DFT results

Zn2TaN3 (Cmc2_1) (temperature: 300, grain: 20) was studied in PBEsol, where its maximum directional κ_lat at room temperature from the phonon BTE with PBEsol force constants equals 23.57 W/m·K, its smallest eigenvalue of κ_lat (PBEsol, phonon BTE, T = 300 K) equals 20.73 W/m·K, its ratio of highest to lowest directional lattice thermal conductivity at room temperature from the Boltzmann transport equation with PBEsol equals 1.14, its orientation-averaged κph at room temperature with all elements monoisotopic, from PBEsol Boltzmann transport equals 22.87 W/m·K, its mean relative phonon linewidth at room temperature (BTE, PBEsol) equals 0.8 % and its phonon mean free path at 50% cumulative lattice thermal conductivity at room temperature (BTE, PBEsol) equals 117.5 nm.

CeThO4 (P4/mmm) (temperature: 300) was studied in PBEsol, where its maximum directional κ_lat at room temperature from the phonon BTE with PBEsol force constants equals 12.48 W/m·K, its smallest eigenvalue of κ_lat (PBEsol, phonon BTE, T = 300 K) equals 9.97 W/m·K, its ratio of highest to lowest directional lattice thermal conductivity at room temperature from the Boltzmann transport equation with PBEsol equals 1.25, its orientation-averaged κph at room temperature with all elements monoisotopic, from PBEsol Boltzmann transport equals 11.66 W/m·K, its mean relative phonon linewidth at room temperature (BTE, PBEsol) equals 2.1 % and its coherence fraction κC/κL at room temperature (PBEsol, BTE) equals 3 %.

half-Heusler NbRuSb (F-43m) (temperature: 300) was studied in PBEsol, where its maximum directional κ_lat at room temperature from the phonon BTE with PBEsol force constants equals 21.93 W/m·K, its smallest eigenvalue of κ_lat (PBEsol, phonon BTE, T = 300 K) equals 21.93 W/m·K, its ratio of highest to lowest directional lattice thermal conductivity at room temperature from the Boltzmann transport equation with PBEsol equals 1.00, its orientation-averaged κph at room temperature with all elements monoisotopic, from PBEsol Boltzmann transport equals 22.54 W/m·K, its mean relative phonon linewidth at room temperature (BTE, PBEsol) equals 0.4 % and its coherence fraction κC/κL at room temperature (PBEsol, BTE) equals 0.0 %.

BaSrBe4N4 (I422) (temperature: 300) was studied in PBEsol, where its maximum directional κ_lat at room temperature from the phonon BTE with PBEsol force constants equals 10.91 W/m·K, its PBEsol lattice thermal conductivity along the least conductive direction at room temperature equals 2.92 W/m·K, its lattice thermal conductivity anisotropy ratio (max/min) at room temperature in PBEsol equals 3.7, its orientation-averaged κph at room temperature with all elements monoisotopic, from PBEsol Boltzmann transport equals 8.27 W/m·K, its mean relative phonon linewidth at room temperature (BTE, PBEsol) equals 2.0 % and its phonon mean free path at 50% cumulative lattice thermal conductivity at room temperature (BTE, PBEsol) equals 9.9 nm.

Li4ZnWN4 (Pmmn) (temperature: 300) was studied in PBEsol, where its maximum directional κ_lat at room temperature from the phonon BTE with PBEsol force constants equals 11.22 W/m·K, its orientation-averaged κph at room temperature with all elements monoisotopic, from PBEsol Boltzmann transport equals 9.66 W/m·K, its PBEsol-BTE ratio of four-phonon to total scattering for heat-transporting modes at room temperature equals 5 %, its phonon mean free path at 50% cumulative lattice thermal conductivity at room temperature (BTE, PBEsol) equals 64.4 nm, its a-axis lattice thermal conductivity at room temperature (BTE, PBEsol) equals 11.22 W/m·K and its lattice thermal conductivity along the b axis at room temperature from the Boltzmann transport equation with PBEsol equals 10.32 W/m·K.

Within PBEsol, Cs2LiPS4 (C2/c) (temperature: 300) is found to have a maximum directional κ_lat at room temperature from the phonon BTE with PBEsol force constants of 0.66 W/m·K, an orientation-averaged κph at room temperature with all elements monoisotopic, from PBEsol Boltzmann transport of 0.52 W/m·K, a PBEsol-BTE ratio of four-phonon to total scattering for heat-transporting modes at room temperature of 18 % and a phonon mean free path at 50% cumulative lattice thermal conductivity at room temperature (BTE, PBEsol) of 5.6 nm.

Na3LuO2F2 (R-3m) (temperature: 300) was studied in PBEsol, where its maximum directional κ_lat at room temperature from the phonon BTE with PBEsol force constants equals 8.76 W/m·K, its smallest eigenvalue of κ_lat (PBEsol, phonon BTE, T = 300 K) equals 1.99 W/m·K, its ratio of highest to lowest directional lattice thermal conductivity at room temperature from the Boltzmann transport equation with PBEsol equals 4.41, its orientation-averaged κph at room temperature with all elements monoisotopic, from PBEsol Boltzmann transport equals 6.50 W/m·K, its mean relative phonon linewidth at room temperature (BTE, PBEsol) equals 3.0 % and its phonon mean free path at 50% cumulative lattice thermal conductivity at room temperature (BTE, PBEsol) equals 12.4 nm.

rhombohedral perovskite lanthanum aluminum oxide (temperature: 300, grain: 20) was studied in PBEsol, where its maximum directional κ_lat at room temperature from the phonon BTE with PBEsol force constants equals 9.31 W/m·K, its orientation-averaged κph at room temperature with all elements monoisotopic, from PBEsol Boltzmann transport equals 8.01 W/m·K, its PBEsol-BTE ratio of four-phonon to total scattering for heat-transporting modes at room temperature equals 11 % and its phonon mean free path at 50% cumulative lattice thermal conductivity at room temperature (BTE, PBEsol) equals 3.4 nm.